Computed values

With r2SCAN meta-GGA, we obtain for interstitial W (Wᵢ) in luzonite Ga₀.₇₅Al₀.₂₅As (alloy with an ordered atomic arrangement) (remark: the spin is unsure; a lower state may be missing) a number of singly occupied orbitals in the +2 charge state of 2, a number of singly occupied orbitals in the +1 charge state of 1, a number of singly occupied orbitals in the 0 charge state of 0.0, an on-site magnetic moment of W in the +2 charge state, integrated over the PAW sphere of 1.34 μ_B and an on-site magnetic moment of W in the +1 charge state, integrated over the PAW sphere of 0.68 μ_B.